Simulation summary

Crystal	Symmetry	System	Method	Calculated band gap [eV]
TiZrN	C2/m	-	r2SCAN-L	0.0
Ru₃Cu₂O₈(100) surface	C2/m	9.4 Å film	r²SCAN	0.0
Al₃CuAg₄(110) surface	P2/m	7.4 Å film	GGA-PBEsol	0.0
IrCaP	P2₁3	-	HSE12s	0.0